First-principles data

[rev-vdW-DF2] CH3CH(CH3)NCHCH3 adsorbate on Ni2Al3(10-11), Al-terminated (remark: this method missed its lab check on binding energies): ΔG_ads (harmonic approximation, 200 °C, 10 Pa) = -0.79 eV, ΔG_ads (harmonic approximation, 300 °C, 10 Pa) = -0.50 eV, ΔG_ads (harmonic approximation, 400 °C, 10 Pa) = -0.20 eV
[optB88-vdW//rev-vdW-DF2] Ir(C2H4)2Cp adsorbed on Ir(211) (remark: the same calculation in rev-vdW-DF2 missed its lab check on binding energies; an adsorbate's ring lies on the surface, and has nearly left its metal; some starts fell apart, so it may be short-lived): ΔG_ads (harmonic approximation, 200 °C, 10 Pa) = -3.41 eV, ΔG_ads (harmonic approximation, 300 °C, 10 Pa) = -3.11 eV, ΔG_ads (harmonic approximation, 400 °C, 10 Pa) = -2.81 eV